[HSE06 on r2SCAN geometries] am-InGaZnO4, O atom (bonded to 2 In and 1 Ga; 3.15 Å from the defect) at an O vacancy (charge 0; the missing O was bonded to 2 In and 1 Ga; nearest metals In at 1.4 Å, Ga at 1.7 Å, In at 2.2 Å, Ga at 3.7 Å and Ga at 3.7 Å) (remark: such values missed their lab check; a learned potential made the glass): quadrupole coupling C_Q of ¹⁷O = 2.65 MHz